[DFT-PBEsol] polar orthorhombic ZrO2 (space group Pca2_1) with 3.12% of the cations replaced by Zn and 3.12% by Mo, stress-free cell, one SQS of composition Zr30ZnMoO64, uniform +P to -P reversal, polar ↔ spacer layers (remark: the same calculation in r2SCAN+rVV10 missed its lab check; another path to the same state is lower; real films switch at far lower fields): forward intrinsic coercive field (maximum-slope estimate from the switching path) = 11.9 MV/cm, intrinsic Ec from the steepest slope of the path (backward) = 12.2 MV/cm